Compound, Case, Functional, Remark, Smallest distance between an oxygen atom and any copper atom [Å], Bader-analysis charge state of the oxygen solute (negative = electrons gained) [e], Atomic volume of the O solute (Voronoi) [Å^3]
fcc Cu asymmetric Σ75 grain boundary (3 -4 0)/(2 -11 10) (52.2°) with interstitial O, "site ranked 69 of 96 by stability with a machine-learned interatomic potential (1 = most stable), 1.04 solute atoms/nm²", DFT (r2SCAN), it moved off that site as it relaxed, 1.95, -1.13, 8.7